First-principles data

Calculations on monoclinic YAuO$_2$(SeO$_4$) in C2/m with r²SCAN+rVV10 yield a calculated bandgap energy of 1.94 eV.
With HSE06, we obtain for monoclinic AuSeBr in P2$_1$/c a calculated bandgap energy of 1.56 eV.